First-principles data

SCAN+rVV10 gives ordered HgTe0.5S0.5 (P1, no. 1) (remark: doubtful: it includes the strain energy of another functional's geometry) a mixing enthalpy with respect to P3221 HgTe and P3221 HgS of 29.76 meV atom⁻¹.